Calculated properties

Sb4In2Se7SCl2 (space group P1) by GGA-PBEsol → mixing energy relative to Sb2InSe4Cl and Sb2InS4Cl in the C2/m structure 3.482 meV per atom